According to r²SCAN, initial state alone, MgGeTeO6 in P42nm (element: O) has a mean initial-state E_B(O 1s) of 527.22 eV and an initial-state ΔE_B of O 1s (max − min over sites) of 0.13 eV.